Simulation summary

[scalar-relativistic CCSD(T)] an isolated pair of neutral Sc and Mo atoms, lowest electronic state found, spin-unrestricted (remark: unlike r2SCAN's): net number of unpaired electrons at 0.4 Å = 3
[scalar-relativistic Hartree-Fock] isolated Y⁰–Tc⁰ atom pair, lowest electronic state found, spin-unrestricted (remark: unlike r2SCAN's): net number of unpaired electrons at 0.4 Å = 2, net number of unpaired electrons at 1.6 Å = 2
[scalar-relativistic MP2] isolated Co⁰–Cd⁰ atom pair, lowest electronic state found, spin-unrestricted (remark: less sure, as one determinant describes the pair poorly; unlike r2SCAN's): net number of unpaired electrons at 1.4 Å = 3
[scalar-relativistic CCSD(T)] isolated Li⁰–Cl⁰ atom pair, lowest electronic state found, spin-unrestricted (remark: less sure, as one determinant describes the pair poorly; unlike r2SCAN's): net number of unpaired electrons at 0.1 Å = 0.00